Computed values

Task: estimate the PBEsol result for a foreign Al atom on the (111) crystal face of Rh (Fm-3m, #225) (unreconstructed stepped (332) slab, type-B close-packed step edge with a triangular microfacet, terraces 12.3 Å across, terrace-adsorbed Al in the fcc hollow position, 8.0 Å of step per adatom) (remark: not checked against measurements; on a coarse k-mesh).
Answer: E − E(adatom at its most stable terrace site) 0.10 eV